Calculated properties

At the HSE12s level, Ag4Fe2Sn2Se7S (Pm) shows a calculated band gap of 1.23 eV.